First-principles data

crystal; symmetry; method; result
Ca6N3IF2; P-3m1; r²SCAN; ab-plane hole mass 0.74 m0
HfZr₂Pd₄As₄; Pm, monoclinic; r²SCAN; "elastic shear modulus 56.3 GPa; Young's modulus (Y) 148 GPa; Poisson's ratio 0.32; ρ_calc 9.05 g/cm³; incompressibility K 134 GPa; Ranganathan–Ostoja-Starzewski anisotropy index 0.23"
Y₃Zn; Cmcm, orthorhombic; r²SCAN; "EFG tensor eigenvalue V_zz for Zn 5.17 ×10²¹ V/m²; asymmetry parameter of the electric field gradient at Zn 0.06; abs(C_Q) for Zn 15.2 MHz; maximum zinc nuclear quadrupole resonance (NQR) frequency 4.57 MHz"
TaNb₉; P4/mmm, tetragonal; r²SCAN; bulk modulus K 177 GPa
VW₂B₄; Immm, orthorhombic; r²SCAN; ρλ product along the least favorable axis 15.1 ×10⁻¹⁶ Ω m²
Pd₆AuBi; P4/mmm, tetragonal; r²SCAN; average interband dielectric loss factor ε″ over the 800–2500 nm band 52
V₂MoCr₂; R3̄m, rhombohedral; r²SCAN; formation enthalpy 0.0 eV per atom
TcCl2F5; P-1; r2SCAN+rVV10; "ΔE_hull 31 meV atom⁻¹; energy of cohesion 3.43 eV per atom; ρ_calc 2.92 g/cm³"